Computed values

monoclinic Mn2Au3Si in P21/m / r2SCAN / net magnetization 1.4 μB per atom
CoNiAs in Cmcm / r2SCAN / E_f 0.0 eV/atom
SbAs in R-3m / r2SCAN+D4 / modulus of rigidity (G) 28 GPa / Young's modulus (Y) 68 GPa
Ta3Fe2Si in Fd-3m / r2SCAN / volume per atom 15 Å³/atom